Simulation summary

When RuNiCu (Fmm2, no. 42) (at 15 GPa) is calculated with LDA, the density of states within about 0.2 eV of the Fermi level is 1.283 states/eV per atom and the mean Fermi velocity is 2.844 10⁵ m/s.

When Ag₂SbPS₄ (C2/m, no. 12) is calculated with PBE (remark: doubtful), the density of states within about 0.2 eV of the Fermi level is 0.086 states/eV per atom.

We ran PBE on low quartz (SiO₂) (+3.6% biaxial strain in the (0001) plane) and found that its mean electron mass is 3.21 electron masses. Experimentally, SiO2 (amorphous) has an electron mass of 0.5 m_e (film, tunnelling effective mass, thermally grown thin oxide, Fowler-Nordheim tunnelling).

We ran RPBE on NbNi3 (Pm-3m) (at 7.5 GPa) and found that its density of states within about 0.2 eV of the Fermi level is 1.601 states/eV per atom, its mean Fermi velocity is 1.605 10⁵ m/s, its spin polarisation near the Fermi level is 35.75 % and its largest spin moment on one atom is 0.278 μB.

We ran r²SCAN on Pb3ZrTi2O9 (P4/mmm) and found that its mean electron mass is 0.78 electron masses.

When InB₇N₄P₄ (Pmm2, no. 25) is calculated with GFN1-xTB (tight binding) (remark: without LO-TO splitting), the top optical phonon is 1128 cm⁻¹.

When InGaAl₂O₆ (Cm, no. 8) (-0.5% biaxial strain in the (001) plane) is calculated with HSE06@PBE, the calculated smallest direct gap is 4.526 eV.

When PbSnSSe (R3m, no. 160) is calculated with PBEsol, the hole mass (harmonic mean over directions) is 0.576 m_e.

When NiZnTe₂ (R3m, no. 160) is calculated with SevenNet-0 (machine-learned potential), the energy of formation is -0.28 eV per atom.

We ran optB88-vdW on CoPdNiSi6 (Imm2) and found that its density of states within about 0.2 eV of the Fermi level is 0.250 states/eV per atom.

When MnCoNi2 (F-43m) is calculated with PBEsol, the density of states within about 0.2 eV of the Fermi level is 1.651 states/eV per atom, the mean Fermi velocity is 1.397 10⁵ m/s, the spin polarisation near the Fermi level is -35.96 % and the largest spin moment on one atom is 2.761 μB.

When KLaHf₂O₆ (Amm2, no. 38) is calculated with r²SCAN, the lattice constant a is 8.237 Å, the lattice constant b is 5.768 Å, the lattice constant c is 5.782 Å, the density is 7.629 g/cm³ and the mean distance to the nearest neighbour is 2.188 Å.